r2SCAN+U gives AcFe3(BO3)4 (R32, no. 155) a sizes of spin moments (with spin-orbit coupling, Fe) of 4.01 μB.
r2SCAN meta-GGA predicts that Sc3Ni2Zn (P4/mmm, no. 123) has a width of hyperbolic range of 0.00 eV and a mean interband ε2 from 800 to 2500 nm of 23.